Computed values

Compound & Case & Functional & Remark & Density of atomic contacts across the interface between film-side Hf and electrode-side Ru [per nm²] & min. contact length (film Hf to electrode Ru) [Å] & Average Hf–Ru contact length (Hf in the film, Ru in the electrode) [Å] \\
\hline
shorted metal-ferroelectric-metal structure of Pca2_1 Hf0.5Zr0.5O2(001) with Mo(110) as top and bottom electrodes & 8 cation planes thick, ordered alloy, bcc Mo strained to fit the film, abrupt single-domain model, polarization counted from cubic fluorite, with Ru in place of the metal of the electrode's first plane at its top interface, polarized toward the top interface, at the interface that the polarization points toward & r2SCAN+rVV10 & not checked against measurements; an electrode reconstructed & 13.9 & 2.69 & 3.15 \\
(001)-oriented polar orthorhombic Hf0.5Zr0.5O2 (space group Pca2_1) between short-circuited oxygen-terminated RuO2(100) electrodes & 8 cation planes thick, ordered alloy, rutile RuO2 strained to fit the film, abrupt single-domain model, polarization counted from cubic fluorite, with 1/2 N added for each outermost cation at its top interface, polarized toward the top interface, at the interface that the polarization points away from & r2SCAN+rVV10 & not checked against measurements & 6.3 & 3.08 & 3.24 \\